Simulation summary

hexafluorobutadiene adsorbed on bare Ir(111), coverage 0.98 × 10¹⁴ cm⁻², molecular state by vdW-DF2 (remark: the same calculation in r2SCAN+rVV10 missed its lab check) => adsorption energy (negative if bound) -1.74 eV
atomic Cl adsorbed on bare Si(111), with adatoms and rest atoms (2×2), coverage 0.65 per nm² by RPBE-D3//r2SCAN+rVV10 (remark: the same calculation in r2SCAN+rVV10 missed its lab check; the gap nearly closes, so it's sensitive to the cell and method) => adsorption energy (negative if bound) -3.74 eV, adsorption energy per half Cl2 molecule consumed, free Cl2 as reference -2.44 eV